| Compound | Case | Theory | Remark | Log10 of the net rate per site in s⁻¹, ignoring competing reactions (150 °C) | Log10 of the net rate per site in s⁻¹, ignoring competing reactions (250 °C) | Log10 of the net rate per site in s⁻¹, ignoring competing reactions (350 °C) | Log10 of the net rate per site in s⁻¹, ignoring competing reactions (450 °C) |
|---|---|---|---|---|---|---|---|
| Si(100)-(2×1) with H-Si-Si-H surface dimers (one H per dimer atom) | reaction Si-H* + Hacac → Si-acac* + H2 (Hacac = acetylacetone (enol)), 1.18 nm² periodic slab, gas held at 10 Pa | transition-state theory on HSE06-D3(BJ)//r2SCAN+rVV10 | r2SCAN+rVV10 missed its lab check on sticking probabilities; a higher saddle may lie on the way | -11.6 | -9.5 | -8.0 | -6.9 |